Computed values

W4S3Se2Te3 (space group Pm) (+3% biaxial strain in the (001) plane, other dimensions held) was studied in rev-vdW-DF2 (remark: doubtful: two programs disagree under rev-vdW-DF2), where its energy relative to the unstrained cell equals 25.45 meV/atom. WMoO6 (space group Pmm2) (-0.75% uniaxial strain along [001]) was studied in DFT-PBEsol, where its energy relative to the unstrained cell equals 0.581 meV/atom and its uniaxial stress, positive in tension equals -1.276 GPa. Cd5Hg2SeTe6 (space group Imm2) (+3% biaxial strain in the (001) plane, other dimensions held) was studied in Stillinger-Weber (force field), where its energy relative to the unstrained cell equals 17.18 meV/atom and its mean in-plane stress, positive in tension equals 2.644 GPa. Within PET-OMAD-S (machine-learned potential), HfZrMo4N6 (space group P312) (+0.5% biaxial strain in the (0001) plane) is found to have an energy relative to the unstrained cell of 0.855 meV/atom and a mean in-plane stress, positive in tension of 2.600 GPa. Zr4CAs4 (space group I4/mmm) (+4.5% biaxial strain in the (001) plane) was studied in PET-MAD-S 1.6 (machine-learned potential), where its energy relative to the unstrained cell equals 48.00 meV/atom and its mean in-plane stress, positive in tension equals 6.401 GPa. NbW2MoS8 (space group P3m1) (+1% biaxial strain in the (0001) plane) was studied in PBE+D3(BJ), where its energy relative to the unstrained cell equals 2.818 meV/atom and its mean in-plane stress, positive in tension equals 2.717 GPa. Ca2SnO4 (space group Pbam) (+1.2% shear strain between [100] and [010]) was studied in rigid-ion Morse (force field), where its energy relative to the unstrained cell equals 0.456 meV/atom and its shear stress equals 0.925 GPa. rhombohedral Al4C3 (+3% biaxial strain in the (0001) plane, other dimensions held) was studied in DFT (r2SCAN), where its energy relative to the unstrained cell equals 27.50 meV/atom and its mean in-plane stress, positive in tension equals 12.12 GPa. Within PET-OMat-S (machine-learned potential), Ta2Nb4CN2 (space group C2) (+1% uniaxial strain along [001], other dimensions held) is found to have an energy relative to the unstrained cell of 1.645 meV/atom and a uniaxial stress, positive in tension of 3.768 GPa. Within DFT-PBEsol, NbFeSb half-Heusler (+4.5% shear strain between [001] and [110]) is found to have an energy relative to the unstrained cell of 7.875 meV/atom and a shear stress of 3.290 GPa. TaMoSe2Te2 (space group P3m1) (+2.4% biaxial strain in the (0001) plane, other dimensions held) was studied in rev-vdW-DF2 (remark: doubtful), where its energy relative to the unstrained cell equals 13.71 meV/atom. Ag5CuSn2 (space group Pmm2) (-2.4% uniaxial strain along [100]) was studied in PET-MAD-S 1.6 (machine-learned potential), where its energy relative to the unstrained cell equals 2.531 meV/atom and its uniaxial stress, positive in tension equals -1.892 GPa. 4H-SiC (-1% biaxial strain in the (0001) plane) was studied in PET-OMAD-S (machine-learned potential), where its energy relative to the unstrained cell equals 3.789 meV/atom and its mean in-plane stress, positive in tension equals -5.961 GPa. ordered Zr0.25Ti0.75O2 (space group P-4m2) (+2.4% biaxial strain in the (001) plane, other dimensions held) was studied in rigid-ion Morse (force field), where its energy relative to the unstrained cell equals 19.41 meV/atom and its mean in-plane stress, positive in tension equals 9.899 GPa. Within DFT-PBE, MgZnTi2O6 (space group R3) (-0.5% biaxial strain in the (0001) plane) is found to have an energy relative to the unstrained cell of 0.769 meV/atom and a mean in-plane stress, positive in tension of -1.964 GPa. Within DFT-PBEsol, Sc2InN3 (space group I4/mmm) (+1.5% uniaxial strain along [110], other dimensions held) is found to have an energy relative to the unstrained cell of 2.520 meV/atom and a uniaxial stress, positive in tension of 5.058 GPa. ordered Mg0.25Zn0.75S (space group Pm) (-1.2% uniaxial strain along [010]) was studied in PET-OMat-S (machine-learned potential), where its energy relative to the unstrained cell equals 0.779 meV/atom and its uniaxial stress, positive in tension equals -0.998 GPa. GeScBiTe4 (space group I-4m2) (+1% uniaxial strain along [001]) was studied in PET-MAD-S 1.6 (machine-learned potential), where its energy relative to the unstrained cell equals 0.852 meV/atom and its uniaxial stress, positive in tension equals 0.806 GPa. Within vdW-DF-cx, Ge2OF2 (space group C2/m) (-1.5% biaxial strain in the (001) plane) is found to have an energy relative to the unstrained cell of 0.686 meV/atom and a mean in-plane stress, positive in tension of -0.484 GPa. W2MoSi6 (space group Fmmm) (+1.6% uniaxial strain along [010], other dimensions held) was studied in DFT-PBE, where its energy relative to the unstrained cell equals 5.273 meV/atom and its uniaxial stress, positive in tension equals 7.682 GPa. Within DFT-PBEsol, Ti3Fe5 (space group Im-3m) (-1% biaxial strain in the (001) plane) (remark: doubtful) is found to have an energy relative to the unstrained cell of 3.345 meV/atom. Cs2ClBr (space group P4/mmm) (+3.6% biaxial strain in the (001) plane, other dimensions held) was studied in PBE+D3(BJ), where its energy relative to the unstrained cell equals 10.52 meV/atom and its mean in-plane stress, positive in tension equals 1.210 GPa. Within PET-OMAD-S (machine-learned potential), ordered Ta0.5Nb0.5N (space group P-6) (-1.5% uniaxial strain along [0001]) is found to have an energy relative to the unstrained cell of 4.362 meV/atom and a uniaxial stress, positive in tension of -8.207 GPa. HfNbCN (space group P4/mmm) (+0.5% biaxial strain in the (001) plane) was studied in SevenNet-0 (machine-learned potential), where its energy relative to the unstrained cell equals 1.169 meV/atom and its mean in-plane stress, positive in tension equals 3.183 GPa.